Calculated properties

r2SCAN+D3(BJ) run on 1T-WSe2 (P-3m1) finished: D_calc = 9.205 g/cc, avg. NN distance r_NN = 2.544 Å, lattice parameter a = 3.319 Å, length of lattice vector c = 6.462 Å, mean distance between the tungsten site and the 6 closest atoms = 2.544 Å [measured: WSe2 (P63/mmc): density 9.2 g/cm³]
DFT-r2SCAN run on Ba3SrFe2Se9 (P3m1, No. 156) (remark: not the ground state) finished: computed band gap = 0.0 eV
r2SCANh run on SrCuF4 (I4/mcm) finished: computed band gap = 4.1 eV
DFT-PBEsol run on Co2Pt3Ni2 (R3m, No. 160) finished: D_calc = 15.24 g/cc, avg. NN distance r_NN = 2.529 Å, lattice parameter a = 2.650 Å, length of lattice vector c = 44.10 Å, mean distance between the platinum site and the 12 closest atoms = 2.675 Å
MACE-MPA-0 (machine-learned potential) run on TaNb2Cr4Mo (Pmmm, No. 47) finished: G_Hill = 79.05 GPa, Hill-averaged Young's modulus = 213.5 GPa, Poisson's ratio (Hill) = 0.351, speed of sound (longitudinal, polycrystalline) = 6.038 km/s, aggregate shear-wave velocity V_S = 2.896 km/s, Debye temperature Θ_D from the average sound velocity = 395.1 K
rev-vdW-DF2 run on PtSeS (Pm), Pm order with 46% unlike pairs (remark: doubtful: the gap is so narrow that the bands may be crossed or inverted) finished: computed band gap = 0.1 eV
DFT-PBEsol run on gamma-tungsten trioxide (remark: doubtful) finished: direction-averaged hole mass m_h (harmonic mean) = 1.806 m_0
HISS run on ordered Al0.5Ga0.5PTe2Se2 (P1, No. 1), +1% uniaxial strain along [100] finished: computed band gap = 1.8 eV
TM run on HfAuMn (I4mm, No. 107), on the lattice of HfPdMn finished: total magnetic moment per atom = 0.0 μB/atom
MACE-MPA-0 (machine-learned potential) run on Ni2AuAl (P4/mmm, No. 123) finished: V/N = 13 Å3/atom
rev-vdW-DF2 run on GeBi2Sb2Te7 (P-3m1) (remark: without LO-TO splitting) finished: top zone-centre optical mode = 163 cm^-1
SevenNet-0 (machine-learned potential) run on ordered Sn0.3Ge0.4Si0.3 (Imm2, No. 44) (remark: without LO-TO splitting) finished: top zone-centre optical mode = 343 cm^-1